We ran r2SCANh on Ba3GaN3 in P6_3/m and found that its calculated bandgap is 1.1 eV. We ran DFT (r2SCAN) on ZrTc in Pm-3m and found that its magnetic moment is 0.0 μB/atom.